{"compound": "wurtzite AlN", "space_group": "P63mc", "system": "defect pair of substitutional Si on the Al site and substitutional Hf on the Al site (SiAl–HfAl), charge -1, spin 1/2, about Cs symmetry, nucleus: N with 3 Al at 1.86 to 1.89 Å and 1 Hf at 2.11 Å, 2.11 Å from the atom with the most spin, mean of 2 alike", "method": "r2SCAN on HSE06 geometries", "remark": "in a test radical the isotropic part was over 25% off the all-electron value", "¹⁴N isotropic hyperfine coupling constant [MHz]": 3.92, "axial part b of the ¹⁴N hyperfine interaction (A∥ = a_iso + 2b) [MHz]": 1.43}